Computed values

La3As2S (Immm), (010) surface, 9.0 Å film
functional: r2SCAN+SOC
work function: 2.81 eV

PtRb2Br2I4 (I4/mmm), S_Br, 1 in 8
functional: MN15
net spin magnetisation per cell: 1 μB
largest on-site spin moment: 0.497 μB

Al4CoIr5 (P4/mmm), (110) surface, 8.4 Å film
functional: DFT-HSE06
remark: doubtful: it includes the strain energy of another functional's geometry
specific surface energy: 2.51 J/m^2

MoV2CrN4 (P3m1)
functional: DFT-r2SCAN
bulk modulus K: 360 GPa